Within r²SCAN, Au substituting for Zr in rhombohedral lead zirconium titanium oxide Pb2ZrTiO6 [R3m] (remark: this charge state isn't settled) is found to have a Bader charge of the Au atom (defect charge +3) of 1.68 e.
Within r²SCAN, interstitial Au in Al7BN8 [Cm] (an ordered alloy) is found to have a Bader charge of the Au atom (defect charge +2) of 0.16 e, a Bader charge of the Au atom (defect charge +1) of -0.11 e, a Bader charge of the Au atom (defect charge -1) of -1.02 e, a Bader charge of the Au atom (defect charge -2) of -0.85 e and a Bader charge of the Au atom (defect charge -3) of -0.95 e.